Computed values

Q: What does LAK on r2SCAN geometries give for an In atom (with a share of the trapped electrons; neighbours O at 2.17, 2.19, 2.26, 2.37 and 2.55 Å; nearest metal Ga at 2.79 Å; 3.07 Å from the defect) at interstitial H (charge -1; as a hydroxyl; nearest metals Ga at 2.6 Å, Zn at 2.6 Å, Zn at 2.8 Å, In at 2.9 Å and In at 3.1 Å) in InGaZnO4 in the amorphous state (remark: such values missed their lab check, which had only other elements; a learned potential made the glass; metals trap two of the electrons, and in HSE06 such forms are almost never as stable as charge +1)?
A: The indium-115 quadrupolar coupling C_Q is -240 MHz and the asymmetry parameter η of the electric field gradient tensor is 0.81.